| Formula | Space group | Functional | Remark | Formation energy from the elements [eV per atom] |
|---|---|---|---|---|
| HfZr2TiO8 | I-42m | PW91 | doubtful: it includes the strain energy of another functional's geometry | -3.36 |